{"compound": "LiMnTe2", "space_group": "P3m1", "method": "r2SCAN+rVV10", "remark": "the magnetic order is undecided", "maximum magnetic moment on an individual atom [μB]": 4.19, "net magnetization [T]": 0.41, "magnitude of the spin polarization at the Fermi level [%]": 44, "FM stabilisation energy against the most favourable competing order [meV per magnetic atom]": 0.0}
{"compound": "TiCu2Zn", "space_group": "Fm-3m", "method": "r²SCAN", "density ρ [g/cm^3]": 7.64, "energy above the lowest-energy combination of other phases [meV per atom]": -24, "energy of cohesion [eV/atom]": 3.68, "DOS at the Fermi level [per eV per atom]": 0.39}
{"compound": "CuGaSe₄Zn₂", "space_group": "P4̄2c", "method": "HSE06", "computed E_gap [eV]": 1.62}
{"compound": "V2H", "space_group": "P42/nmc", "method": "r²SCAN", "density ρ [g/cm^3]": 5.86, "energy above the lowest-energy combination of other phases [meV per atom]": 43, "energy of cohesion [eV/atom]": 4.04, "DOS at the Fermi level [per eV per atom]": 0.71}
{"compound": "iron orthoniobate", "space_group": "P2₁2₁2", "method": "r2SCAN+rVV10", "energy above the lowest-energy combination of other phases [meV per atom]": 29}
{"compound": "NbPtSi", "space_group": "Pnma", "method": "PBE", "density ρ [g/cm^3]": 11.35, "energy above the lowest-energy combination of other phases [meV per atom]": -107, "energy of cohesion [eV/atom]": 6.50, "DOS at the Fermi level [per eV per atom]": 0.55}
{"compound": "HgSeTa₈", "space_group": "P4mm", "system": "compare: mixture", "method": "PBE against the same mixture", "PBE energy relative to the mixture of competing phases [meV per atom]": 89}
{"compound": "potassamide", "space_group": "P2₁/m", "system": "start: HSE06", "method": "G0W0 from HSE06", "minimum direct G0W0 band gap (HSE06 starting point) [eV]": 5.45, "difference between the lowest direct and fundamental band gaps (E_dir − Eg) from G₀W₀ on top of HSE06 [eV]": 0.00}